Calculated properties

Calculations on TiNi2Ga (P4/mmm) with HSEsol yield a density of states within about 0.2 eV of the Fermi level of 0.488 states/eV per atom, a mean Fermi velocity of 3.804 10⁵ m/s, a shear modulus (Hill average) of 66.57 GPa, a Young's modulus (Hill average) of 177.5 GPa, an elastic constant C11 of 241.8 GPa and an elastic constant C12 of 166.6 GPa.

With mBEEF, we obtain for Ag3In (I4/mmm) (+1.6% uniaxial strain along [001], other dimensions held) a density of states within about 0.2 eV of the Fermi level of 0.290 states/eV per atom, a mean Fermi velocity of 12.86 10⁵ m/s, an energy relative to the unstrained cell of 1.404 meV/atom and a uniaxial stress, positive in tension of 1.536 GPa.

With PBEsol+SOC, we obtain for UCuGe (P6̄m2, no. 187) a density of states within about 0.2 eV of the Fermi level of 2.431 states/eV per atom, a largest spin moment on one atom of 1.767 μB and a largest orbital moment on one atom, in size of 2.178 μB.

Calculations on TiCr₅Ga₂ (P4̄m2, no. 115) (under uniaxial strain of +3% in the [100] direction, other dimensions fixed) with hybrid DFT (HSE06) yield a density of states within about 0.2 eV of the Fermi level of 0.380 states/eV per atom.

Calculations on EuCo4P3 (P4/mmm) (on the lattice of EuCu4P3) with DFT (PBEsol) yield a density of states within about 0.2 eV of the Fermi level of 1.099 states/eV per atom, a spin polarisation near the Fermi level of 54.22 %, a shear modulus (Hill average) of 53.32 GPa, a Young's modulus (Hill average) of 127.2 GPa, an elastic constant C11 of 185.5 GPa and an elastic constant C12 of 21.32 GPa.

Calculations on NbZrW2C4 (P2/m) (on the lattice of HfZrW2C4) with optB88-vdW yield a density of states within about 0.2 eV of the Fermi level of 0.372 states/eV per atom.

Calculations on Sc2Pd2Pb (P4/mbm) (+3% biaxial strain in the (110) plane, other dimensions held) with r2SCAN-L yield a density of states within about 0.2 eV of the Fermi level of 0.559 states/eV per atom.

Calculations on 1T-ZrTe₂ (P3̄m1, no. 164) ([112̄0]–[11̄00] shear strain: +2.4%) with r2SCAN+D3(BJ) yield a density of states within about 0.2 eV of the Fermi level of 0.227 states/eV per atom, a mean Fermi velocity of 3.968 10⁵ m/s, an energy relative to the unstrained cell of 1.754 meV/atom and a shear stress of 0.760 GPa.

With DFT (PBEsol), we obtain for PdPt₅ (C2/m, no. 12) (lattice parameters set to CoPt₅ values) a density of states within about 0.2 eV of the Fermi level of 1.698 states/eV per atom.

With hybrid DFT (HSE06), we obtain for Fe₂CrCSn (P4/mmm, no. 123) (-1% isotropic strain within the (001) plane) a density of states within about 0.2 eV of the Fermi level of 0.268 states/eV per atom, a spin polarisation near the Fermi level of 15.24 % and a largest spin moment on one atom of 2.295 μB.

With DFT (r2SCAN), we obtain for La₂Ni₄CuSi₃ (P4̄m2, no. 115) (-1% isotropic strain within the (110) plane) a density of states within about 0.2 eV of the Fermi level of 0.633 states/eV per atom, an energy relative to the unstrained cell of 0.811 meV/atom and a mean in-plane stress, positive in tension of -1.021 GPa.

Calculations on In₂Cu₃SnSb₃ (Cm, no. 8) (+3% uniaxial strain parallel to [010]) with DFT (r2SCAN) (remark: doubtful) yield a density of states within about 0.2 eV of the Fermi level of 0.426 states/eV per atom.

With hybrid DFT (HSE06), we obtain for Rh₇Ag (Fm3̄m, no. 225) (+2.4% isotropic strain within the (001) plane) a density of states within about 0.2 eV of the Fermi level of 0.890 states/eV per atom, an energy relative to the unstrained cell of 15.18 meV/atom and a mean in-plane stress, positive in tension of 7.207 GPa.

Calculations on Sr₃RuO₆ (C2/m, no. 12) with DFT (r2SCAN) yield a density of states within about 0.2 eV of the Fermi level of 0.442 states/eV per atom, a spin polarisation near the Fermi level of 100 % and a largest spin moment on one atom of 1.443 μB.

Calculations on TaCo2Ni (I-4m2) (+4.5% shear strain between [100] and [001]) with DFT (PBEsol) yield a density of states within about 0.2 eV of the Fermi level of 0.829 states/eV per atom, a mean Fermi velocity of 2.275 10⁵ m/s, a spin polarisation near the Fermi level of -46.01 %, a largest spin moment on one atom of 0.897 μB, an energy relative to the unstrained cell of 11.13 meV/atom and a shear stress of 6.690 GPa.

Calculations on CoAgCu₃ (R3m, no. 160) (-3% isotropic strain within the (0001) plane) with BEEF-vdW yield a density of states within about 0.2 eV of the Fermi level of 0.529 states/eV per atom, a spin polarisation near the Fermi level of -44.16 %, a largest spin moment on one atom of 1.698 μB, an energy relative to the unstrained cell of 22.51 meV/atom and a mean in-plane stress, positive in tension of -9.490 GPa.

With mBEEF, we obtain for Hf₂Cu₂GeSiAs₂ (P4̄m2, no. 115) a density of states within about 0.2 eV of the Fermi level of 0.147 states/eV per atom.

With DFT (PBEsol), we obtain for Sr2Cu2Al (R-3m) (-2.4% biaxial strain in the (0001) plane) a density of states within about 0.2 eV of the Fermi level of 0.649 states/eV per atom and a mean in-plane stress, positive in tension of -3.096 GPa.

With hybrid DFT (HSE06), we obtain for Ni₃Te₄ (R3̄m, no. 166) a density of states within about 0.2 eV of the Fermi level of 0.521 states/eV per atom.

With TM, we obtain for Ti₂FeIr₂PdTl₂ (P4̄m2, no. 115) (lattice parameters set to Ti₂FeIr₂PdAl₂ values) a density of states within about 0.2 eV of the Fermi level of 0.492 states/eV per atom, a spin polarisation near the Fermi level of 34.45 % and a largest spin moment on one atom of 1.025 μB.

With DFT (PBEsol), we obtain for Hf3CoNi2Si3 (P3m1) (remark: doubtful: the average over energy may be far from the value at the Fermi level itself, and can even change the other way) a density of states within about 0.2 eV of the Fermi level of 0.582 states/eV per atom.

With hybrid DFT (HSE06), we obtain for NbAl₆ (C2/m, no. 12) (+0.8% uniaxial strain parallel to [001]) a density of states within about 0.2 eV of the Fermi level of 0.313 states/eV per atom, an energy relative to the unstrained cell of 0.521 meV/atom and a uniaxial stress, positive in tension of 1.469 GPa.

Calculations on MgPtNiIn (F4̄3m, no. 216) (+2% uniaxial strain parallel to [111]) with vdW-DF3-opt2 yield a density of states within about 0.2 eV of the Fermi level of 0.511 states/eV per atom, a mean Fermi velocity of 6.730 10⁵ m/s, an energy relative to the unstrained cell of 3.018 meV/atom and a uniaxial stress, positive in tension of 3.127 GPa.

Calculations on Ag₉Pt (Pmmm, no. 47) with hybrid DFT (HSE06) (remark: doubtful: the k-mesh, or the interpolation on it, may be too coarse) yield a density of states within about 0.2 eV of the Fermi level of 0.257 states/eV per atom.

With hybrid DFT (HSE06), we obtain for Hf2Ir3CuSi4 (P-4m2) a density of states within about 0.2 eV of the Fermi level of 0.336 states/eV per atom.

With rev-vdW-DF2, we obtain for SeTe (C2/m, no. 12) (-2% isotropic strain within the (001) plane) a density of states within about 0.2 eV of the Fermi level of 0.288 states/eV per atom, a mean Fermi velocity of 8.035 10⁵ m/s, an energy relative to the unstrained cell of 3.822 meV/atom and a mean in-plane stress, positive in tension of -1.120 GPa.

With vdW-DF-cx, we obtain for Hf₄Mo (R3̄m, no. 166) a density of states within about 0.2 eV of the Fermi level of 0.849 states/eV per atom.

With DFT (PBEsol), we obtain for BeSnSi₂As₄ (I4̄, no. 82) a density of states within about 0.2 eV of the Fermi level of 0.533 states/eV per atom.

With BEEF-vdW, we obtain for Hf₄Co₃Au (Pm, no. 6) (lattice parameters set to Hf₄Pt₃Au values) a density of states within about 0.2 eV of the Fermi level of 0.843 states/eV per atom.

Calculations on CoNiW2P4 (P-3m1) with DFT (PBEsol) yield a density of states within about 0.2 eV of the Fermi level of 0.319 states/eV per atom.

Calculations on TiNi3Au2 (Cmmm) (on the lattice of TiPd3Au2) with r2SCAN+rVV10 yield a density of states within about 0.2 eV of the Fermi level of 0.600 states/eV per atom.

Calculations on WCu₃ (Fm3̄m, no. 225) with DFT (PBEsol) yield a density of states within about 0.2 eV of the Fermi level of 0.599 states/eV per atom and a mean Fermi velocity of 3.400 10⁵ m/s.